* unsupported (111) nanosheet of 5 cation layers taken from the cubic P-43m polymorph of HfO2, bare, held to its symmetry: r²SCAN+rVV10 (remark: not checked against measurements; keeps its phase only while its symmetry is held) E − E_min (E_min: lowest energy found for this film) 26 meV per cation
* freestanding (101)-oriented ZrO2 thin film 4 cation layers thick, cut from the ferroelectric orthorhombic Pca2_1 phase, polar axis c, bare: r²SCAN+rVV10 (remark: not checked against measurements; includes the effect of the field from its faces' net charge; it may have no barrier to the lower form; only metastable) E − E_min (E_min: lowest energy found for this film) 109 meV per cation